Computed values

Cu5AgZnO8 (Immm) / DFT (r2SCAN) / D(E) averaged from about 0.4 eV below to about 0.4 eV above E_F: 0.463 states/eV per atom
Zr3TiIn3Se8 (R-3m), neutral In monovacancy (VIn), supercell of 30 atoms / DFT (r2SCAN) / D(E) averaged from about 0.4 eV below to about 0.4 eV above E_F: 0.545 states/eV per atom
ScRu2Ge2 (I4/mmm), neutral Ge interstitial, 25-atom cell / DFT-PBEsol / D(E) averaged from about 0.4 eV below to about 0.4 eV above E_F: 0.519 states/eV per atom
Hf4NbC2N3 (Cm) / DFT-PBEsol / D(E) averaged from about 0.4 eV below to about 0.4 eV above E_F: 0.284 states/eV per atom
BaOsBiO6 (P312) / DFT (r2SCAN) / D(E) averaged from about 0.4 eV below to about 0.4 eV above E_F: 0.294 states/eV per atom / DOS spin polarization near E_F: 87.72 % / maximum site-projected spin moment: 0.620 μB
TaNbW2Co8 (P3m1) / r2SCAN+rVV10 / D(E) averaged from about 0.4 eV below to about 0.4 eV above E_F: 1.390 states/eV per atom
BaSi2 (P6/mmm), Pd substituting for Si, 1 in 24 / r2SCAN-L / D(E) averaged from about 0.4 eV below to about 0.4 eV above E_F: 0.470 states/eV per atom
Ta3B4 (Immm), S incorporated on the B sublattice (SB) (3-fold site), on 1 of 20 sublattice sites / DFT-PBEsol / D(E) averaged from about 0.4 eV below to about 0.4 eV above E_F: 0.303 states/eV per atom
Na2Li2PtO4 (Cm) / DFT (LDA) (remark: doubtful: a missing or small moment may come from starting with too little spin, or none) / D(E) averaged from about 0.4 eV below to about 0.4 eV above E_F: 0.735 states/eV per atom
Sr2Cu3O5 (Cmmm) / HISS (remark: doubtful: it relaxed to a cell whose proportions differ from the given one's by over 8%) / D(E) averaged from about 0.4 eV below to about 0.4 eV above E_F: 0.110 states/eV per atom
V12AuSi3 (Pmmm), Fe incorporated on the vanadium sublattice (Fe_V) (site 4 of 5), on 1 of 24 sublattice sites / SG4 / D(E) averaged from about 0.4 eV below to about 0.4 eV above E_F: 1.137 states/eV per atom
CaPt3B (P-6m2), neutral N interstitial defect (N_i), supercell of 30 atoms / DFT-PBEsol / D(E) averaged from about 0.4 eV below to about 0.4 eV above E_F: 0.304 states/eV per atom